DFT results

compound & case & functional & remark & result \\
\hline
amorphous In-Ga-Zn oxide (In:Ga:Zn = 3:1:2) & O atom (neighbours Ga at 1.83 Å (which has 4 O), Zn at 2.08 Å (4 O), In at 2.18 Å (6 O), In at 2.35 Å (6 O)), defect-free, quenched sample 2, rearranged to a lower form, 1 eV broadening, energy scale calibrated to ZnO's measured peak & LAK with a full core hole on r2SCAN geometries & such values missed their lab check; a learned potential made the glass & rising-edge energy at 0.25 Mb in the O K-edge absorption spectrum 532.22 eV; center of mass of the O K-edge XAS spectrum between 528 and 548 eV 538.15 eV; X-ray absorption peak energy E_p (O K edge, 1st of 2 peaks) 534.6 eV; O K-edge NEXAFS peak energy (2nd peak out of 2) 539.2 eV \\
amorphous In-Ga-Zn oxide (In:Ga:Zn = 3:1:1) & O atom (neighbours In at 2.09 Å (which has 6 O), In at 2.14 Å (6 O), In at 2.18 Å (6 O), In at 2.48 Å (5 O)), defect-free, quenched sample 4, 1 eV broadening, energy scale calibrated to ZnO's measured peak & r2SCAN with half a core hole & such values missed their lab check; a learned potential made the glass & rising-edge energy at 0.25 Mb in the O K-edge absorption spectrum 531.19 eV; center of mass of the O K-edge XAS spectrum between 528 and 548 eV 538.39 eV; X-ray absorption peak energy E_p (O K edge, 1st of 2 peaks) 533.8 eV; O K-edge NEXAFS peak energy (2nd peak out of 2) 537.8 eV \\
low-density a-InGaZnO4 (ρ = 4.75 g/cm³) & O atom (neighbours Ga at 1.89 Å (which has 4 O), Ga at 1.90 Å (4 O), In at 2.15 Å (5 O)), pristine structure from quench run 2, 1 eV line broadening, absolute energy scale set by the measured peak of ZnO & r2SCAN with half a core hole & such values missed their lab check; a learned potential made the glass & rising-edge energy at 0.25 Mb in the O K-edge absorption spectrum 532.04 eV; center of mass of the O K-edge XAS spectrum between 528 and 548 eV 538.80 eV; X-ray absorption peak energy E_p (O K edge, 1st of 3 peaks) 533.5 eV; O K-edge NEXAFS peak energy (2nd peak out of 3) 536.2 eV; hν at O K-edge XAS peak 3 of 3 538.4 eV \\
In-Ga-Zn oxide (amorphous, 1:1:2 metal atomic ratio) & O atom (neighbours Zn at 1.93 Å (which has 4 O), In at 2.05 Å (5 O), In at 2.17 Å (5 O)), pristine structure from quench run 2, 1 eV line broadening, absolute energy scale set by the measured peak of ZnO & r2SCAN with a full core hole & such values missed their lab check; a learned potential made the glass & rising-edge energy at 0.25 Mb in the O K-edge absorption spectrum 531.29 eV; center of mass of the O K-edge XAS spectrum between 528 and 548 eV 538.31 eV; X-ray absorption peak energy E_p (O K edge, 1st of 2 peaks) 532.8 eV; O K-edge NEXAFS peak energy (2nd peak out of 2) 536.9 eV \\